HSE06 on r²SCAN geometries predicts that an O atom (neighbours Ga at 1.90 Å (which has 4 O), Ga at 1.91 Å (5 O), Ga at 1.94 Å (3 O); 3.02 Å from the defect) at an O vacancy holding one H (charge 0; as H on metal; the missing O was bonded to 2 Ga and 2 Zn; nearest metals Zn at 1.9 Å, Ga at 2.0 Å, Zn at 2.4 Å, Ga at 2.4 Å and Zn at 3.4 Å) in amorphous GaZnO_x (Ga/Zn = 2/1) (remark: not checked against measurements; a learned potential made the glass; it may ionize in a larger cell; this form is never the stable one in HSE06) has an isotropic ¹⁷O hyperfine constant a_iso of -108 MHz, an oxygen-17 principal hyperfine parameter A of smallest magnitude of -99.0 MHz, an intermediate-magnitude principal value of the ¹⁷O hyperfine tensor of -100 MHz and a principal ¹⁷O hyperfine coupling constant of largest magnitude of -125 MHz.

LAK on r²SCAN geometries predicts that an O atom (neighbours Ga at 1.79 Å (which has 4 O), Zn at 1.89 Å (3 O), Zn at 1.97 Å (4 O); 3.08 Å from the defect) at an O vacancy holding one H (charge 0; as H on metal; the missing O was bonded to 4 Zn; nearest metals Zn at 1.9 Å, Zn at 2.0 Å, Zn at 2.1 Å, Zn at 2.4 Å and Zn at 3.6 Å) in amorphous GaZnO_x (Ga/Zn = 1/5) (remark: not checked against measurements; a learned potential made the glass; this form is never the stable one in HSE06) has an isotropic ¹⁷O hyperfine constant a_iso of -41.7 MHz, an oxygen-17 principal hyperfine parameter A of smallest magnitude of -31.7 MHz, an intermediate-magnitude principal value of the ¹⁷O hyperfine tensor of -31.9 MHz and a principal ¹⁷O hyperfine coupling constant of largest magnitude of -61.5 MHz.

LAK on r²SCAN geometries gives an O atom (neighbours Zn at 1.97 Å (which has 4 O), In at 2.09 Å (5 O), In at 2.16 Å (4 O), In at 2.39 Å (6 O); 3.8 Å from the defect) at an O vacancy (charge +1; the missing O was bonded to 2 In, 1 Ga and 1 Zn; nearest metals Ga at 2.2 Å, Zn at 2.2 Å, In at 2.4 Å, In at 2.7 Å and In at 3.2 Å) in amorphous 2:1:1 indium-gallium-zinc oxide (remark: not checked against measurements; a learned potential made the glass; this form is never the stable one in HSE06) an isotropic ¹⁷O hyperfine constant a_iso of -107 MHz, an oxygen-17 principal hyperfine parameter A of smallest magnitude of -87.0 MHz, an intermediate-magnitude principal value of the ¹⁷O hyperfine tensor of -87.0 MHz and a principal ¹⁷O hyperfine coupling constant of largest magnitude of -147 MHz.

DFT-r2SCAN gives an O atom (neighbours Zn at 1.89 Å (which has 3 O), Zn at 1.97 Å (4 O), Zn at 2.01 Å (4 O), In at 2.23 Å (4 O); 3.37 Å from the defect) at an O vacancy holding one H (charge 0; as H on metal; the missing O was bonded to 3 In; nearest metals In at 2.1 Å, In at 2.2 Å, In at 2.8 Å, In at 3.5 Å and Zn at 3.6 Å) in amorphous InZnO_x (In/Zn = 1/5) (remark: not checked against measurements; a learned potential made the glass; it may ionize in a larger cell; this form is never the stable one in HSE06) an isotropic ¹⁷O hyperfine constant a_iso of -75.0 MHz, an oxygen-17 principal hyperfine parameter A of smallest magnitude of -64.0 MHz, an intermediate-magnitude principal value of the ¹⁷O hyperfine tensor of -65.0 MHz and a principal ¹⁷O hyperfine coupling constant of largest magnitude of -97.0 MHz.

DFT-r2SCAN predicts that an O atom (neighbours Ga at 1.85 Å (which has 4 O), In at 2.05 Å (4 O), In at 2.46 Å (6 O); 3.06 Å from the defect) at an O vacancy (charge +1; the missing O was bonded to 3 In; nearest metals In at 2.2 Å, In at 2.3 Å, In at 2.8 Å, Zn at 3.6 Å and In at 3.7 Å) in amorphous 10:1:1 indium-gallium-zinc oxide (remark: not checked against measurements; a learned potential made the glass; it may ionize in a larger cell; this form is never the stable one in HSE06) has an isotropic ¹⁷O hyperfine constant a_iso of -40.1 MHz, an oxygen-17 principal hyperfine parameter A of smallest magnitude of -30.4 MHz, an intermediate-magnitude principal value of the ¹⁷O hyperfine tensor of -30.7 MHz and a principal ¹⁷O hyperfine coupling constant of largest magnitude of -59.2 MHz.

DFT-r2SCAN gives an O atom (neighbours Ga at 1.84 Å (which has 4 O), In at 2.10 Å (5 O), In at 2.12 Å (6 O); 3.93 Å from the defect) at an O vacancy holding one H (charge 0; as H on metal; the missing O was bonded to 1 In and 2 Ga; nearest metals Ga at 1.7 Å, Ga at 1.9 Å, Ga at 3.0 Å, Ga at 3.2 Å and In at 3.3 Å) in amorphous InGaO_x (In/Ga = 1/2) (remark: not checked against measurements; a learned potential made the glass; it may ionize in a larger cell; this form is never the stable one in HSE06) an isotropic ¹⁷O hyperfine constant a_iso of -55.0 MHz, an oxygen-17 principal hyperfine parameter A of smallest magnitude of -47.1 MHz, an intermediate-magnitude principal value of the ¹⁷O hyperfine tensor of -47.2 MHz and a principal ¹⁷O hyperfine coupling constant of largest magnitude of -70.8 MHz.

DFT-r2SCAN gives an O atom (neighbours In at 2.12 Å (which has 4 O), In at 2.26 Å (4 O), In at 2.30 Å (6 O), In at 2.43 Å (6 O); 2.53 Å from the defect) at an O vacancy holding one H (charge 0; as H on metal; the missing O was bonded to 2 In and 2 Zn; nearest metals Zn at 1.9 Å, In at 2.0 Å, In at 2.0 Å, Zn at 2.3 Å and Zn at 3.1 Å) in amorphous 5:1:6 indium-gallium-zinc oxide (remark: not checked against measurements; a learned potential made the glass; it may ionize in a larger cell; this form is never the stable one in HSE06) an isotropic ¹⁷O hyperfine constant a_iso of -39.1 MHz, an oxygen-17 principal hyperfine parameter A of smallest magnitude of -28.7 MHz, an intermediate-magnitude principal value of the ¹⁷O hyperfine tensor of -28.8 MHz and a principal ¹⁷O hyperfine coupling constant of largest magnitude of -59.8 MHz.